Computed values

Q: What does harmonic transition-state theory on optB88-vdW//rev-vdW-DF2 give for the reaction Ti(CH3)* + H* → Ti* + CH4* on Si-terminated C49-TiSi2(021) (axes a < c < b) (remark: the same calculation in rev-vdW-DF2 missed its lab check on barriers; the saddle is only one stage's, and another may be higher; DFT didn't follow the whole path)?
A: The log10(kf/s⁻¹) at 200 °C, per site at unit coverages is 4.4, the log10(kf/s⁻¹) at 300 °C, per site at unit coverages is 6.1, the log10(kf/s⁻¹) at 400 °C, per site at unit coverages is 7.3 and the log10 of the reverse rate coefficient in s⁻¹ per surface site at 300 °C, for unit coverages of the reacting species is 5.5.

Q: What does harmonic transition-state theory on optB88-vdW//rev-vdW-DF2 give for CCHC(O)CHCC* → CCCHCO* + CHC* on Mo(110) (remark: the same calculation in rev-vdW-DF2 missed its lab check on barriers)?
A: The log10(k1/s⁻¹), forward step, T = 200 °C is 2.0, the log10(k1/s⁻¹), forward step, T = 300 °C is 4.0, the log10(k1/s⁻¹), forward step, T = 400 °C is 5.4 and the log10 of the reverse rate coefficient in s⁻¹ per surface site at 300 °C, for unit coverages of the reacting species is -0.5.

Q: What does harmonic transition-state theory on RPBE//rev-vdW-DF2 give for SiF₂I* → SiFI* + F* on the Si-terminated NiSi₂(111) surface?
A: The log10(k1/s⁻¹), forward step, T = 200 °C is 0.9, the log10(k1/s⁻¹), forward step, T = 300 °C is 2.9, the log10(k1/s⁻¹), forward step, T = 400 °C is 4.4 and the log10 of the reverse rate coefficient in s⁻¹ per surface site at 300 °C, for unit coverages of the reacting species is 3.8.

Task: estimate the harmonic transition-state theory on optB88-vdW//rev-vdW-DF2 result for the reaction Al(iPr-amd)Cl2* → AlCl2* + iPr-amd* on Al/Ni-terminated NiAl(110) (iPr-amd: N,N'-diisopropylacetamidinate) (remark: the same calculation in rev-vdW-DF2 missed its lab check on barriers).
Answer: log10(k1/s⁻¹), forward step, T = 200 °C 8.3, log10(k1/s⁻¹), forward step, T = 300 °C 9.1, log10(k1/s⁻¹), forward step, T = 400 °C 9.7, log10 of the reverse rate coefficient in s⁻¹ per surface site at 300 °C, for unit coverages of the reacting species 9.8 and base-10 logarithm of the reactive sticking coefficient at 300 °C -0.3